Calculated properties

Within r2SCAN, Si migration along the hcp Ru (11$\bar{2}$2)[1$\bar{1}$00] symmetric tilt GB (remark: this method missed its lab check) is found to have a Si_Ru–V_Ru pair migration barrier along [1$\bar{1}$00] of 1.75 eV, a Si_Ru–V_Ru pair migration barrier along [11$\bar{2}$$\bar{3}$] of 1.54 eV, a Si interstitial/interstitialcy migration energy, [1$\bar{1}$00] direction of 3.13 eV and a Si interstitial/interstitialcy migration energy, [11$\bar{2}$$\bar{3}$] direction of 2.80 eV.